{"compound": "BeZn4Se4Te", "space_group": "Cm", "method": "PBEsol", "Debye characteristic temperature from elastic data [K]": 283.4}
{"compound": "Ni8Li3Cu", "space_group": "P-3m1", "method": "PET-OMat-S (machine-learned potential)", "Debye characteristic temperature from elastic data [K]": 435.5}
{"compound": "MgPt2Al", "space_group": "P4/mmm", "method": "HSE06", "Debye characteristic temperature from elastic data [K]": 326.2}
{"compound": "Cs2RuBr5Cl", "space_group": "I4mm", "method": "MACE-MPA-0 (machine-learned potential)", "Debye characteristic temperature from elastic data [K]": 111.0}